| Formula | Space group | Theory | Mean net atomic charge of Ti from Bader analysis [e] | Mean net atomic charge of Ta from Bader analysis [e] | Mean net atomic charge of Se from Bader analysis [e] |
|---|---|---|---|---|---|
| TiTaSe4 | P2/m | r²SCAN+rVV10 | 1.66 | 1.80 | -0.87 |